CCSD(T)//PBE0-D3(BJ) predicts that the gas-phase reaction InCl2(NHEt) → InHCl2 + HN=CHMe (remark: not checked against measurements) has a heat of reaction at 298 K (ΔH, negative if exothermic) of 92.2 kJ mol⁻¹.
rev-vdW-DF2 predicts that the reaction CH2N* → CH2* + N* on Ni-terminated δ-Ni2Si(100) (axes b < a < c) (remark: not checked against measurements) has an energy of reaction with all species adsorbed separately of 0.54 eV.
rev-vdW-DF2 gives the reaction Al(CH2CHCH2)(CH3)* → Al(CH2CHCH2)* + CH3* on Al/Ir-terminated IrAl(110) (remark: this method missed its lab check; the saddle has no imaginary mode on a rigid slab) an E_a from the adsorbed reactant of 0.93 eV.
r2SCAN+rVV10 predicts that AlN(10-10), with one OH on each top Al and one H on each top N, after adsorbing 2.2 HCl per nm² (in-plane supercell area: 0.93 nm2) (remark: a rebuilt layer, which a real surface needn't reach; the starting surface has a lower form) has a mean net atomic charge (Bader) of added H with 1 N neighbours of 0.43 e and a mean H-N bond distance for added H coordinated to 1 N of 1.030 Å.
transition-state theory on r2SCAN+rVV10 gives the reaction O-[C3H9Si]* + Hf(NMe2)4 → O-Hf(NMe2)3* + [C3H9Si]NMe2 (Hf(NMe2)4 = tetrakis(dimethylamido)hafnium) at a full inhibitor layer of (dimethylamino)trimethylsilane (bound by SiMe3(NMe2) + H* → SiC3H9* + C2H7N; 2.0 per nm²), less one molecule per cell, on β-Si3N4(0001) surface with OH and NH densities of 6.0 and 6.0 nm⁻², respectively (1.50 nm² surface unit cell, gas-phase pressure of 10 Pa) (remark: not checked against measurements; an unconfirmed saddle; the separated products may be too high; the slab has a lower form; with estimated vibrations) a log10 of the net rate per site in s⁻¹ at 150 °C, for this reaction in the absence of competing ones of -18.0, a log10 of the net rate per site in s⁻¹ at 250 °C, for this reaction in the absence of competing ones of -14.9 and a log10 of the net rate per site in s⁻¹ at 350 °C, for this reaction in the absence of competing ones of -13.0.
r2SCAN+rVV10//rev-vdW-DF2 gives the reaction Ru(C2H5)Cp(CO)2* + H* → RuCp(CO)2* + C2H6* on Ru(0001) precovered with 10.1 H per nm² (periodic surface cell of 1.59 square nanometres) (remark: the same calculation in rev-vdW-DF2 missed its lab check on clean surfaces' barriers; the barrier may be too high, as the path starts above the reactants' lowest state; the search may have missed a lower arrangement of the layer; the clean surface's cell may differ in width) a TS energy shift, covered minus clean surface, gas-referenced of 0.43 eV.
transition-state theory on r2SCAN+rVV10 gives the reaction OH* + AcOH → OAc* + H2O (AcOH = acetic acid) on OH-terminated amorphous TiO2 (4.1 OH nm⁻²) (1.46 nm² surface unit cell, gas-phase pressure of 10 Pa) (remark: this method missed its lab check on sticking probabilities; one patch of a glass that a learned potential made) an Arrhenius activation energy E_a with the adsorbed state as initial state, T = 250 °C of 0.12 eV, a log10 of the prefactor of the reaction from the adsorbed state in s⁻¹ at 250 °C of 12.7, a log10 of the surface reaction rate constant relative to the adsorbed state, k in s⁻¹, T = 250 °C of 11.5, a log10 of the reverse rate constant in s⁻¹ at 250 °C of 12.3 and a log10 of the reaction probability at 250 °C of 0.0.
PBEsol + Boltzmann transport with a constant relaxation time gives C54 TiGe2 [Fddd] (r²SCAN geometry, a < b < c setting) (remark: the same calculation in r2SCAN missed its lab check on Hall coefficients for a constant mean free path; the mean Hall coefficient's sign depends on the scattering that is assumed) an ordinary low-field Hall coefficient R_H for B ∥ a at 295 K (negative for electrons) of -0.843 ×10⁻¹⁰ m³/C, an ordinary low-field Hall coefficient R_H for B ∥ b at 295 K (negative for electrons) of -1.36 ×10⁻¹⁰ m³/C, an ordinary Hall coefficient R_0 in the low-field limit (T = 295 K, H ∥ c, negative for electrons) of -1.23 ×10⁻¹⁰ m³/C and an orientationally averaged weak-field ordinary Hall coefficient at 295 K of -1.14 ×10⁻¹⁰ m³/C.
rev-vdW-DF2 on r2SCAN+rVV10 geometries predicts that one H2 molecule on free-standing monolayer 1H-MoS2 with O in place of one S of the upper face (remark: r2SCAN+rVV10 missed its lab check on the few such cases measured) has an adsorption energy (in its physisorption well on the upper side, negative if bound) of -0.087 eV.
PBE0-D3(BJ)//ωB97X-D3(BJ) predicts that the gas-phase electron-impact dissociative ionization SiF(NH2) + e⁻ → F⁺ + Si(NH2) + 2e⁻ (remark: not checked against measurements) has a 0 K thermochemical limit for the reaction of 23.54 eV.
r2SCAN + transition-state theory with r2SCAN vibrations gives HfSi2 [Cmcm] (0.2 at.% excess Si) (remark: this method missed its lab check on diffusion in compounds; a lower path may exist) a local Arrhenius slope −k_B ∂ln D/∂(1/T) at 300 °C for net-transport, non-tracer D of Si along c of 1.30 eV, a log10 of the mass-transport (non-tracer) diffusion coefficient of Si along the c axis in cm²/s at 100 °C of -19.8, a log10 of the mass-transport (non-tracer) diffusion coefficient of Si along the c axis in cm²/s at 300 °C of -13.7, a log10 of the mass-transport (non-tracer) diffusion coefficient of Si along the c axis in cm²/s at 400 °C of -12.0, a pre-exponential factor of the net-transport (non-tracer) diffusion coefficient of Si along the c axis of 0.006 cm²/s and an activation volume of the non-tracer, net-transport diffusivity of Si in the [001] direction of 1.07 atomic volumes.
transition-state theory on HSE06-D3(BJ)//r2SCAN+rVV10 predicts that the reaction O-[C3H9Si]* + HfCl4 → O-HfCl3* + [C3H9Si]Cl at a full inhibitor layer of (dimethylamino)trimethylsilane (bound by SiMe3(NMe2) + H* → SiC3H9* + C2H7N; 2.7 per nm²) on OH-terminated amorphous Al2O3 (7.2 OH nm⁻²) (1.11 nm² surface unit cell, gas-phase pressure of 10 Pa) (remark: not checked against measurements; one patch of a glass that a learned potential made; the slab has a lower form; with estimated vibrations) has a log10 of the surface reaction rate constant relative to the adsorbed state, k in s⁻¹, T = 250 °C of 0.3.
DFT-PBEsol gives anatase TiO2 with 1 Ti replaced by Zr in a supercell of 8 formula units (film with 0% equibiaxial strain in the (101) plane, P-42m symmetry, axes labeled as in undistorted anatase) (remark: the same calculation in r2SCAN+rVV10 missed its lab check; r2SCAN+rVV10 missed a lab check of how strain shifts anatase's soft mode) a soft-mode frequency (E ∥ a) of 88 cm-1, a frequency of the b-polarised soft phonon of 87 cm-1, a frequency of the soft mode polarized along c of 295 cm-1, a soft-mode fraction of the ionic dielectric tensor component ε_ion,aa of 0.36, a fraction of the b-axis ionic permittivity due to the soft mode of 0.36 and a soft-mode fraction of the ionic dielectric constant along c of 0.46.
HSE06 ΔSCF on r2SCAN geometries gives a nearest-neighbor O_i–B_Si pair in zinc blende Si0.5Ge0.5 (an ordered alloy, charge -1, atom: Ge with 1 O at 1.81 Å, 1 B at 2.09 Å and 2 Si at 2.41 Å, 1.8 Å from the defect) (remark: such values missed their lab check; one k-point can split like atoms by about 0.3 eV; it made Ge-O's shifts about four times too small) a Ge 2p core-level shift (CLS) referenced to the ideal bulk crystal of -0.03 eV.
harmonic transition-state theory on RPBE//rev-vdW-DF2 gives the bond scission of adsorbed CH2N that gives CH2* and N* on rhodium (111) a log10 of the forward rate coefficient in s⁻¹ at 200 °C of -2.4, a log10 of the forward rate coefficient in s⁻¹ at 300 °C of 0.4, a log10 of the forward rate coefficient in s⁻¹ at 400 °C of 2.3 and a log10 k_b (s⁻¹ per site, unit coverages) at 300 °C of 0.0.
r2SCAN+rVV10 predicts that the noncentrosymmetric orthorhombic Pca2₁ polymorph of HfO2 (film orientation (011), biaxial strain +3%, switching mode uniform, path via Pbcm with O through the cation planes) (remark: not checked against measurements) has a ferroelectric switching barrier of 160.6 meV per formula unit, a spontaneous polarisation along c, taken as half the switched charge of 74.6 μC/cm2 and a spontaneous polarization along the film normal of 51.1 μC/cm2.
HSE06 (relaxed in HSE06) predicts that an interstitially incorporated O2 molecule in underdense amorphous InGaZnO4 (density 5.53 g cm⁻³) (remark: a learned potential made the glass; not checked against measurements, and a related check on crystals missed) has a standard deviation over sites beside voids of the effective correlation energy U of 0.41 eV.
transition-state theory with Eckart tunneling on ωB97M-V//ωB97X-D3(BJ) gives the gas-phase protolysis IrF6 + N2H4 → Ir(NH2NH)F5 + HF (remark: this method missed its lab check on rates; in ωB97M-V at 300 °C it's limited by collisions, so only an upper bound; spin-contaminated; one step's saddle wasn't found in DFT; needs a change of spin, so may be far slower; overstated, as the saddle lies below the reactants; strong spin-orbit coupling is left out) a log10 of the reaction probability per collision (100 °C, doublet path, high-pressure limit) of 0.0, a log10 of the reaction probability per collision (200 °C, doublet path, high-pressure limit) of 0.0, a log10 of the reaction probability per collision (300 °C, doublet path, high-pressure limit) of 0.0 and a log10 of the reaction probability per collision (400 °C, doublet path, high-pressure limit) of 0.0.
PBE0-D3(BJ)//ωB97X-D3(BJ) gives the gas-phase dissociation MoCl2Br3 → MoClBr3 + Cl (remark: not checked against measurements) a D_0 of 1.84 eV.
r2SCAN+rVV10 gives Cl-modified α-quartz SiO2(0001) with Cl in place of 0.7 OH per nm², on a surface of 9.7 geminal silanols per nm² (in-plane supercell area: 1.44 nm2) a mean net atomic charge (Bader) of added Cl with 1 Si neighbours of -0.77 e and a mean Cl-Si bond distance for added Cl coordinated to 1 Si of 2.051 Å.
ωB97M-V//r2SCAN+rVV10 gives the ligand transfer F* + BCl3 → Cl* + BFCl2, which hands Cl to a top Zr atom (originally bonded to 6 F) on β-ZrF4(-111) (1.80 nm² cell) (remark: not checked against measurements) an adsorption energy E_ads prior to reaction, with negative values for exothermic adsorption of -0.54 eV, a reaction energy at infinite separation of both reactants and products of -0.32 eV, an E(adsorbed products) − E(separated reactants) of -0.76 eV and a desorption energy of the volatile product of 0.44 eV.
r2SCAN+rVV10 predicts that the reaction O-[C3H9Si]* + Hf(NMe2)4 → O-Hf(NMe2)3* + [C3H9Si]NMe2 (Hf(NMe2)4 = tetrakis(dimethylamido)hafnium) at a full inhibitor layer of (dimethylamino)trimethylsilane (bound by SiMe3(NMe2) + H* → SiC3H9* + C2H7N; 2.7 per nm²) on a-MoO3 surface (4.1 OH nm⁻²) representing the native oxide of molybdenum (1.46 nm² periodic slab model) (remark: not checked against measurements; its electronic state is in doubt; one patch of a glass that a learned potential made) has a reaction energy including product desorption, relative to the separated reactants of -1.09 eV.
PW6B95-D3(BJ)//ωB97X-D3(BJ) gives the product complex for the gas-phase ligand-exchange reaction InCl3 + Zn(C2H5)2 → In(C2H5)Cl2 + Zn(C2H5)Cl (spin-zero state) (remark: not checked against measurements) a H_rel (298 K, separated reactants as zero) of -169.9 kJ mol⁻¹.
HSE06 on r2SCAN geometries predicts that an O atom (bonded to 4 In at 2.14 to 2.35 Å) in amorphous indium gallium oxide with an atomic In:Ga ratio of 3:1 (undefected host, quenched structure no. 4) (remark: such values missed their lab check; a learned potential made the glass) has a C_Q(¹⁷O) of 3.07 MHz.
B3LYP-D4/C-PCM predicts that Si–O bond scission in aqueous Si(OSiH3)2F-OSiH3, a molecular model of SiO2, by H2O with the aid of H3PO4 (3 additional explicit water molecules, 1 M etchant, associative mechanism) (remark: this method missed its lab check) has a G(top) − G(bottom) at 25 °C for the two points that set the ωB97M-V barrier of 64.7 kJ mol⁻¹.
harmonic transition-state theory on optB88-vdW//rev-vdW-DF2 gives the reaction CH3CH2CHC* → CH3CHCHC* + H* on Al/Sc-terminated Al3Sc(111) (remark: the same calculation in rev-vdW-DF2 missed its lab check on barriers) a log10 of the forward rate coefficient in s⁻¹ at 200 °C of 6.9, a log10 of the forward rate coefficient in s⁻¹ at 300 °C of 7.9, a log10 of the forward rate coefficient in s⁻¹ at 400 °C of 8.5 and a log10 k_b (s⁻¹ per site, unit coverages) at 300 °C of 8.6.
r2SCAN with HSE06 band edges gives interstitial Ru in Cu2O [Pn-3m] (in the growth that favours it most, with chemical potentials relative to the elements of -0.45 eV for Ru) (remark: a lower state may be missing; the defect may not keep this charge in a larger cell; not checked against measurements) a ΔE_f(q = -2) with the Fermi energy at the VBM of 8.06 eV and a ΔE_f(q = -3) with the Fermi energy at the VBM of 10.72 eV.
PBEsol at r2SCAN's lattice gives a nearest-neighbor H_i–N_O pair in wurtzite ZnO [P63mc] (q = 0, point group Cs) a H···O distance from the defect H atom to the nearest acceptor it points toward of 2.289 Å and a N–H bond length at the defect of 1.045 Å.
optB86b-vdW on r2SCAN geometries predicts that dissolved Co in NbN [P-6m2] (rich limits set by the pure elements or spontaneous vacancies, ignoring other compounds) (remark: not checked against measurements) has an equilibrium E_a for interstitial diffusion from the ground-state site, Nb-rich of 5.87 eV and an equilibrium E_a for interstitial diffusion from the ground-state site, N-rich of 8.54 eV.
HISS predicts that interstitial H in non-crystalline Ga-Zn oxide of metal ratio Ga:Zn = 1:1 (remark: a learned potential made the glass; not checked against measurements; in r2SCAN it would probably ionise first at some sites) has a SD over sites of the lowest one-hop barrier, H moving among the metal atoms, q = -1 of 0.47 eV.
CCSD(T)//ωB97X-D3(BJ) gives gas-phase CH2SiH3 fragmenting into SiH3CH and atomic hydrogen (parent molecule: silylmethyl radical) (remark: not checked against measurements) a D_0 of 4.39 eV.
r2SCAN with semicore states gives a Ga atom (bonded to 5 O at 1.82 to 2.10 Å) in amorphous phase of In-Ga-Zn-O with 2:2:1 cation stoichiometry (undefected host, quenched structure no. 7) (remark: such values missed their lab check; a learned potential made the glass) a ⁷¹Ga quadrupole coupling C_Q (eQV_zz/h) of 14.3 MHz.